## a free-standing (10-10) film of 10 cation layers cut from α (corundum, R-3c) Ga2O3, indexed on a 5.0 × 5.0 × 13.4 Å cell, with 3 HF taken up on each face per 67 Å² cell
r2SCAN+rVV10 results
remark: not checked against measurements
surface stress along the 4.99 Å cell edge (tensile positive): 0.36 N/m
diagonal component of the surface stress tensor perpendicular to the 4.99 Å lattice vector (tension taken as positive): 1.08 N/m
magnitude of the surface shear stress along the 4.99 Å cell edge: 0.09 N/m